Computed values

InTaSb2O [C2/m], at 12 GPa by DFT (r2SCAN) (remark: doubtful) -> density of states within about 0.2 eV of the Fermi energy 0.067 states/eV per atom